DFT results

Sr2AlVO5 (Ima2) by r²SCAN+U -> band gap pressure coefficient -8.3 meV/GPa, calculated bandgap volume deformation potential α_V 1.11 eV, calculated derivative of the smallest direct gap with respect to ln V 0.93 eV, volume dependence of the magnetic moment, ∂ln m/∂ln V 0.18, B 133 GPa
perovskite potassium magnesium fluoride (Pm-3m, No. 221) by r²SCAN -> mean Bader atomic volume of potassium 16.9 Å^3, mean Bader atomic volume of magnesium 4.4 Å^3, mean Bader atomic volume of fluorine 13.9 Å^3
C10H8Cl2N2S2Sn (C2/c) by HSE06 -> calculated bandgap energy 3.45 eV
TiTa5Fe6 (Immm, No. 71) by r²SCAN -> Fermi-level density of states g(E_F) in the presence of SOC 0.61 per eV per atom, cohesive energy per atom with spin-orbit coupling (SOC) 5.91 eV per atom